Simulation summary

Ga4AlN2As3 (space group R3m), (11-20) surface, 3.7 Å film
functional: HISS
calculated Eg: 3.0 eV